Simulation summary

Q: What does M06-SX give for ZnCd3S2Se2 (Cm) (remark: doubtful: it includes the strain energy of another functional's geometry)?
A: The energy of mixing from Cd2SSe and Zn2SSe in the Cm structure is 14.98 meV/atom.